- O-site C near the a-HfO2/a-InGa3Zn2O8 interface, 0.1 Å into the a-HfO2 from interface 1: hybrid DFT (HSE06) (remark: one site in one model; one charge is only metastable; this method missed its lab check) (-1/-2) charge transition level above the a-InGa3Zn2O8 VBM 2.89 eV
- interstitial O near the interface of amorphous Al2O3 on amorphous InGa3Zn2O8, 3.6 Å into the amorphous Al2O3 from interface 1, bonded to 1 Al + 1 O at charge +1, bonded to 4 Al at charge -2: TASK (remark: one site in one model; a metastable level in HSE06; the same calculation in HSE06 missed its lab check) (0/-1) charge transition level above the a-InGa3Zn2O8 VBM 1.03 eV, (-1/-2) charge transition level above the a-InGa3Zn2O8 VBM 1.34 eV